Computed values

* the reaction TiI4* + Al* → TiI3* + AlI* on Al-terminated γ-TiAl(110): rev-vdW-DF2 (remark: this method puts whole depositions too far uphill; an adsorbed state has a lower form, perhaps behind a barrier) reaction energy for separately adsorbed reactants and products -2.21 eV
* HfO2/SiO2 on Si(110), O atom (bonded to 2 Si at 1.61 to 1.67 Å with an angle of 139°; 3.3 Å from the defect's centre; 0.7 Å into the amorphous SiO2 from the Si/SiO2 interface at the channel's upper face) at a Si dangling bond (backed by three Si, a centre of the Pb family) (charge 0; spin moment 1 μB; 0.8 Å into the Si from the Si/SiO2 interface at the channel's upper face) in a stack: PBEsol ΔSCF on HSE06 geometries (remark: atoms' shifts narrowly missed their lab check; one small model of the interface; the mean of any spin-split line) EB(O 1s) − mean EB(O 1s, interior of defect-free a-SiO2 on the upper channel face) -0.43 eV
* interstitial O at the 180° domain wall on (010) in polar orthorhombic (Pca21) HfO2, defect of charge -2 at (0, 0, 0.5) in paraelectric parent coordinates, one per 53 Å² of wall, tetragonal pattern unreversed, polar layers unshifted: r2SCAN on r2SCAN+rVV10 geometries (remark: not checked against measurements; the defect partly reverses its neighbours; the defect changes its form as the wall passes; a layer can be half reversed, so the wall's places are only nominal; the extra O can hold its layer partly reversed; the wall slides freely from some places; uncorrected for its images' field, which can attract the wall) binding energy of the defect to the domain wall, positive for attraction 0.131 eV
* single Zr vacancy on Zr3Al(110) (L12 structure, Al/Zr termination), lowest-energy termination, no surface reconstruction: RPBE (remark: not checked against measurements; its lowest form is Al vacancy plus Al on Zr's site; this ideal face wouldn't be stable in equilibrium) effective formation energy with chemical potentials set by the stoichiometric bulk crystal at 300 °C 0.26 eV
* interstitial Cl in amorphous InGaZnO4 of low density (4.75 g/cm³), at a site where it rests at charge -1 as a chloride ion, with Cl bonded to Zn at 2.25 Å, Zn at 2.67 Å, Fermi level at the conduction band minimum, against ½Cl2: HSE06 (relaxed in HSE06) (remark: a learned potential made the glass; not checked against measurements; one site in one model) defect formation energy, q = -1 -2.39 eV
* (103)[010] symmetric tilt GB of C11b MoSi2 with an interstitial H solute, solute coverage of one atom per 0.99 nm²: PBEsol (remark: not checked against measurements) segregation energy of the most favorable segregation site, with respect to an interstitial site in bulk MoSi2 (negative for binding) -0.01 eV
* OH-covered amorphous SiO2 (4.1 nm⁻²), etch step (*O)2SiF2 + HF(g) → (*O)SiF3 + *OH (HF breaking the Si-O back bond, with a neighbouring group of the surface as the proton's relay), one Si at the site coordinated before the step to F at 1.58 and 1.58 Å and O at 1.59 and 1.61 Å, 1.45 nm² simulation cell: HSE06-D3(BJ)//r2SCAN+rVV10 (remark: not checked against measurements; one patch of a glass that a learned potential made; one site of one small amorphous model; the surface is metastable, as it has a lower form) initial-state adsorption energy E_ads (negative values indicate binding) -0.58 eV
* 1/2[1 -1 1](1 1 0) antiphase boundary in CsCl-type ScAl: LAK + Landauer transport (remark: the same calculation in r2SCAN missed its lab check on pure metals' clean boundaries) specific resistance 3.91 fΩ m², average reflection probability R 59.6 %, Landauer conductance per unit cross-sectional area 0.1524 ×10¹⁵ S/m²
* corundum (Al2O3), Mn_Al, lowest-energy configuration for each charge state: DD-r2SCAN (remark: the supercell may bias an open shell's anisotropy; not checked against measurements) lowest principal elastic dipole moment at charge +1 and EF = Ev (positive sign: defect expands the lattice) -0.8 eV, intermediate principal value of the force dipole tensor (elastic dipole, positive for dilation of the crystal) in the +1 charge state, EF at the valence band top -0.8 eV, highest elastic dipole principal value for the defect with charge +1, Fermi level at the top of the valence band (expansion positive) 7.5 eV
* the gas-phase dissociation FeCl2(CO) → FeCl2 + CO: CCSD(T)//ωB97X-D3(BJ) (remark: not checked against measurements) bond strength (BDE, 0 K) 0.52 eV
* CH2CHCCH* on Mo(111): detailed balance with unit sticking on optB88-vdW//rev-vdW-DF2 (remark: the same calculation in rev-vdW-DF2 missed its lab check on binding energies) log10 of the rate constant for desorption in s⁻¹ at 200 °C -21.8, log10 of the rate constant for desorption in s⁻¹ at 300 °C -14.6, log10 of the rate constant for desorption in s⁻¹ at 400 °C -9.7
* (CH3)3CNH adsorbate on the N/Ti-terminated TiN(100) facet: r2SCAN+rVV10//rev-vdW-DF2 (remark: the same calculation in rev-vdW-DF2 missed its lab check) formation energy taking CH4(g), NH3(g) and H2(g) as reference states 2.15 eV
* peroxide defect (q = +2) formed by hole self-trapping in amorphous In-Ga oxide with In:Ga = 1:2, on atoms up to a few Å from a valence-band-edge O atom initially bound to Ga at 1.95 Å and to In at 2.14 and 2.23 Å: r2SCAN (remark: a learned potential made the glass; not checked against measurements, and a related check on crystals missed; a single hole may be bound too weakly; one site in one model) defect correlation energy U_eff -0.08 eV
* As + Tl system (two neutral atoms in free space), lowest electronic state found, unrestricted calculation: scalar-relativistic r2SCAN net unpaired electron count at an internuclear distance of 0.9 Å 0.00, net unpaired electron count at an internuclear distance of 1 Å 0.00, net unpaired electron count at an internuclear distance of 1.1 Å 0.00, net unpaired electron count at an internuclear distance of 1.2 Å 0.00, net unpaired electron count at an internuclear distance of 1.3 Å 0.00, net unpaired electron count at an internuclear distance of 1.4 Å 0.00
* adsorbate-free Si(001)-(2×1), reaction GeH4(g) → GeH3* + H* (dissociative adsorption; GeH3 goes to the Si atom and H to the As atom) at the two atoms of one dimer (bare Si and bare As), periodic surface cell, 2.36 nm²: RPBE//r2SCAN+rVV10 (remark: not checked against measurements) binding energy before reaction (negative if bound) 0.15 eV, reaction energy at the most stable site found, from separated reactants to product -0.79 eV
* gas-phase reaction ScCl2(NHMe) → ScCl2 + NHMe: ωB97M-V//PBE0-D3(BJ) (remark: not checked against measurements) ΔH_diss(298 K) of the bond 387.7 kJ/mol, reaction Gibbs energy, ΔrG, at T = 298 K and p = 1 bar 339 kJ/mol, reaction Gibbs energy, ΔrG, at T = 500 K and p = 1 bar 304 kJ/mol, reaction Gibbs energy, ΔrG, at T = 700 K and p = 1 bar 270 kJ/mol